{"compound": "amorphous InGaZnO4 (a-InGaZnO4)", "system": "In atom (bonded to 5 O; 2.56 Å from the defect) at an O vacancy holding one H (charge -1; as H on metal; the missing O was bonded to 2 In and 1 Ga; nearest metals Ga at 2.1 Å, Ga at 2.3 Å, In at 2.6 Å, In at 2.8 Å and In at 3.5 Å)", "method": "LAK on r2SCAN geometries", "remark": "such values missed their lab check, which had only other elements; a learned potential made the glass; it may ionize in a larger cell; metals trap two of the electrons, and in HSE06 such forms are almost never as stable as charge +1", "¹¹⁵In quadrupole coupling C_Q (eQV_zz/h) [MHz]": -244}